Within HSE06, rhombohedral CaIn2CdCl6 [R3] is found to have a volume per atom of 29.4 Å³ per atom.

HfZr2NbTe8 [C2/m] was studied in r2SCAN+rVV10, where its E_form equals -0.88 eV/atom.

cubic TiZr15 [Pm-3m] was studied in GGA-PBEsol, where its lowest Γ-point phonon frequency excluding acoustic modes (imaginary reported as negative) equals -80.48 cm-1.

tetragonal Pb3Cd2S5 [I4/mmm] (-0.75% biaxial strain parallel to (100)) was studied in HSE06, where its volume per atom equals 24.1 Å³ per atom.

Within HSE06, Pb2SnZnS4 [Pm] is found to have a volume per atom of 28.8 Å³ per atom.

Within HSE06, cubic Zr7Te [Fm-3m] is found to have an electronic density of states near the Fermi level (within about 0.2 eV) of 0.868 states/eV per atom.

Within HSE06, orthorhombic Ti2Cu3Ga [Cmmm] is found to have an electronic density of states near the Fermi level (within about 0.2 eV) of 0.381 states/eV per atom, a spin polarisation near the Fermi level of -7.10 % and a highest spin moment of any atom of 1.202 μ_B.

Within MS-B86bl, Nb2AuC [P63/mmc] (+1% biaxial strain in the (11-20) plane) is found to have an electronic density of states near the Fermi level (within about 0.2 eV) of 0.522 states/eV per atom.

Within LAK, trigonal Ba2CoZnO2S2 [P3m1] (+1.2% biaxial strain parallel to (0001)) is found to have a highest spin moment of any atom of 2.554 μ_B.

triclinic Ni10SeS7 [P1] was studied in HSE06 (remark: doubtful: it includes the strain energy of another functional's geometry), where its E_form equals -0.33 eV/atom.

Within LDA, hexagonal BiTeF [P63mc] is found to have an electron band mass of 0.25 mₑ.

Within r²SCAN, tetragonal WBi2 [I4/mcm] is found to have an electronic density of states near the Fermi level (within about 0.2 eV) of 0.646 states/eV per atom.

triclinic C12H8Br2AuN4 [P-1] was studied in r2SCAN+D4 (remark: doubtful: the average over energy may be far from the value at the Fermi level itself, and can even change the other way), where its electronic density of states near the Fermi level (within about 0.4 eV) equals 0.104 states/eV per atom.

Ti4NbGa3 [I4/mmm] was studied in r²SCAN, where its electronic density of states near the Fermi level (within about 0.2 eV) equals 0.449 states/eV per atom.

monoclinic CsRbAgBi [P21/m] was studied in r²SCAN, where its orientationally averaged effective hole mass (harmonic average) equals 2.135 mₑ.

rhombohedral Sc3Ag3ReSe8 [R-3m] was studied in PET-OMat-S (machine-learned potential), where its K0 equals 49 GPa.